DFT results

r2SCAN+U gives YMoO₃ (100) in Pnma, orthorhombic (on: cation) (remark: with the H2O and NH3 split) an adsorption energy of H2O on a metal or metalloid ion less that of NH3 of -0.58 eV.

DFT (r2SCAN) gives Zn₂SnS₄ in I4̄2m, tetragonal a binding energy of a hydrogen-like donor of 55.6 meV, an orbital radius of a hydrogen-like donor of 15.0 Å and a static permittivity that screens a point charge of 8.7.

DFT (r2SCAN) predicts that K₂₄Ag₇SbF₄₈ in P1̄, triclinic has a density of 3.34 g/cm³, an energy above competing phases of 8 meV/atom and a cohesive energy of 3.49 eV/atom.

DFT (r2SCAN) gives ScSb5 in P21/m a formation energy of -0.15 eV/atom.

DFT (r2SCAN) predicts that the (110) surface of La3VO6 in Cmc21 has an ionization energy of 1.85 eV.

DFT (r2SCAN) gives WNiSi (111) in Pnma, orthorhombic (no spin) a work function of 4.71 eV.

r2SCAN+D4 predicts that Sb₄Te₃ in R3̄m, rhombohedral has a bulk modulus of 32 GPa.

DFT (r2SCAN) predicts that FeB-type HfB (210) has a surface energy of 2.64 J/m2.

r2SCAN+rVV10 predicts that HfTi3 in P6/mmm has a largest atomic moment of 0.69 μB, a magnetisation of 0.00 T, a size of the spin polarisation at Fermi level of 0.00 % and a lead of parallel spins over the best other order of -11 meV per magnetic atom.

r2SCAN+rVV10, averaged at 300 K gives orthorhombic Bi₂SiO₅ in Cmc2₁, orthorhombic a mean hole mass of 1.51 mₑ.

DFT (r2SCAN) predicts that Li₂HgSiSe₄ (101) in I4̄2m, tetragonal (remark: perhaps lowered by a distortion) has a surface energy of 0.48 J/m2.

DFT (r2SCAN) predicts that the (0001) surface of Lu4SnN3 in P63/mmc has a surface energy of 1.87 J/m2.

r2SCAN+rVV10 gives Cs8Cu16AuV7Se32 in P1 a volume of 25.9 Å³/atom.

r2SCAN+rVV10 predicts that vacancy-ordered double perovskite Cs₂TiCl₆ has a shear modulus of 8 GPa and a Young's modulus of 21 GPa.

DFT (r2SCAN) gives hexagonal MnSb (202̄1) a surface energy of 0.81 J/m2.

r2SCAN+rVV10 gives LiUF₅ in I4₁/a, tetragonal a density of 6.38 g/cm³, an energy above competing phases of -32 meV/atom and a cohesive energy of 5.54 eV/atom.